Computed values

[rVV10] PbSiCTe (R3m, no. 160): ΔHf = 0.61 eV per atom